DFT results

compound	symmetry	system	method	remark	result
La3Si2C2	I4/mmm	(100) surface, 7.6 Å film	vdW-DF3-opt1	-	density of states within about 0.2 eV of the Fermi level 0.749 states/eV per atom
Al$_2$BaSn$_2$	P4/nmm	(100) slab, slab thickness = 7.6 Å	r2SCAN+SOC	doubtful	density of states within about 0.2 eV of the Fermi level 0.339 states/eV per atom
Hf$_4$MgZr$_5$	P4/mmm	(101) slab, slab thickness = 9.3 Å	r2SCAN+rVV10+SOC	-	density of states within about 0.2 eV of the Fermi level 1.283 states/eV per atom
Cu$_3$Ga$_2$Pd$_4$	-	slab model of the (10$\bar{1}$0) surface, thickness: approx. 7 Å, indexing: ordered cell, substitution: Zn for outermost Cu	GGA-PBEsol	doubtful	density of states within about 0.2 eV of the Fermi level 0.379 states/eV per atom
Au$_2$Yb	I4/mmm	(110) slab, slab thickness = 7.8 Å	r2SCAN+D4	doubtful	density of states within about 0.2 eV of the Fermi level 0.261 states/eV per atom
TaPtS2Se2	Cm	-	r2SCAN+D3(BJ)	-	density of states within about 0.2 eV of the Fermi level 0.555 states/eV per atom
MgPtSn	P$\bar{6}$2m	(10$\bar{1}$0) slab, slab thickness = 10.7 Å	r²SCAN	-	density of states within about 0.2 eV of the Fermi level 0.368 states/eV per atom
VCo2Ga3	P4/mmm	(110) surface, 7.9 Å film	GGA-PBEsol	-	density of states within about 0.2 eV of the Fermi level 0.815 states/eV per atom
LuZnSn2	-	(100) film, about 8 Å thick, with Y for the outermost Lu	WC	-	density of states within about 0.2 eV of the Fermi level 0.598 states/eV per atom
Al$_3$Y$_4$Zn	P4/mmm	-	HSEsol	-	density of states within about 0.2 eV of the Fermi level 0.354 states/eV per atom
Al$_2$CoFe$_4$	R$\bar{3}$m	(0001) slab, slab thickness = 5.8 Å	HISS	-	density of states within about 0.2 eV of the Fermi level 0.239 states/eV per atom; spin polarisation near the Fermi level 67.09 %; largest spin moment on one atom 3.290 μB
ordered Hf$_{0.8}$Ti$_{0.2}$N	I4/m	(110) slab, slab thickness = 10.0 Å	r²SCAN	-	density of states within about 0.2 eV of the Fermi level 0.398 states/eV per atom
Ti3MoCu2	P4/mmm	(101) surface, 11.8 Å film	r²SCAN	-	density of states within about 0.2 eV of the Fermi level 1.178 states/eV per atom
NbRu3Ge2	P4/mmm	(110) surface, 6.3 Å film	HSE	-	density of states within about 0.2 eV of the Fermi level 0.331 states/eV per atom
BiLaTeY	R3m	-	GGA-PBEsol	-	density of states within about 0.2 eV of the Fermi level 0.447 states/eV per atom; mean Fermi velocity 5.884 10⁵ m/s
La4AuAg2Ga	R-3m	(10-10) surface, 6.1 Å film	r²SCAN	-	density of states within about 0.2 eV of the Fermi level 0.744 states/eV per atom
O$_6$Ti$_2$V	Pnnm	(010) slab, slab thickness = 9.9 Å	GGA-PBEsol	-	density of states within about 0.2 eV of the Fermi level 0.391 states/eV per atom; spin polarisation near the Fermi level 93.86 %; largest spin moment on one atom 0.906 μB
Al$_3$Co$_2$Ti	P4/mmm	(110) slab, slab thickness = 6.0 Å	r²SCAN	-	density of states within about 0.2 eV of the Fermi level 0.880 states/eV per atom
Ge$_2$NiYZn	I$\bar{4}$m2	(100) slab, slab thickness = 4.0 Å	BEEF-vdW	doubtful	density of states within about 0.2 eV of the Fermi level 0.405 states/eV per atom
Y$_2$Zn$_3$Zr	P$\bar{3}$m1	(10$\bar{1}$0) slab, slab thickness = 4.2 Å	GGA-PBEsol	-	density of states within about 0.2 eV of the Fermi level 1.143 states/eV per atom
AgAl$_2$Zr$_2$	P4/mbm	(100) slab, slab thickness = 6.6 Å	GGA-PBEsol	-	density of states within about 0.2 eV of the Fermi level 1.047 states/eV per atom
Cu$_7$Pd$_2$	P$\bar{3}$1m	(11$\bar{2}$0) slab, slab thickness = 9.0 Å	r2SCAN+SOC	-	density of states within about 0.2 eV of the Fermi level 0.336 states/eV per atom
Hf3Ti3GeSi2	P-62m	-	r2SCAN+D3(BJ)-ATM	-	density of states within about 0.2 eV of the Fermi level 0.488 states/eV per atom
AlCaIr$_2$Nb	I$\bar{4}$m2	(100) slab, slab thickness = 8.3 Å	SG4	-	density of states within about 0.2 eV of the Fermi level 0.783 states/eV per atom
AuPdSi$_2$Sr	I$\bar{4}$m2	(100) slab, slab thickness = 6.5 Å	HSE	-	density of states within about 0.2 eV of the Fermi level 0.459 states/eV per atom
Al$_5$PdY$_3$	P$\bar{6}$2m	(10$\bar{1}$0) slab, slab thickness = 18.1 Å	HSE	-	density of states within about 0.2 eV of the Fermi level 0.436 states/eV per atom
C$_2$N$_3$Zr$_5$	I4/mmm	(110) slab, slab thickness = 9.2 Å	SOGGA	-	density of states within about 0.2 eV of the Fermi level 0.216 states/eV per atom
dicalcium cuprate	Immm	(100) slab, slab thickness = 6.5 Å	HSEsol	-	density of states within about 0.2 eV of the Fermi level 0.218 states/eV per atom
BaSr2Fe2O6	I4/mmm	(101) surface, 11.3 Å film	GGA-PBEsol	not the ground state	density of states within about 0.2 eV of the Fermi level 0.340 states/eV per atom; spin polarisation near the Fermi level -66.14 %; largest spin moment on one atom 3.427 μB
TbNiAl2(001) slab	Cmcm	film thickness 3.4 Å	GGA-PBEsol	-	density of states within about 0.2 eV of the Fermi level 2.608 states/eV per atom; spin polarisation near the Fermi level -63.87 %; largest spin moment on one atom 5.738 μB
Sr2PdAg	P21/m	(010) surface, 9.2 Å film	GGA-PBEsol	-	density of states within about 0.2 eV of the Fermi level 0.595 states/eV per atom
V5GaAl2	I4/mmm	(100) surface, 7.3 Å film	GGA-PBEsol	-	density of states within about 0.2 eV of the Fermi level 0.919 states/eV per atom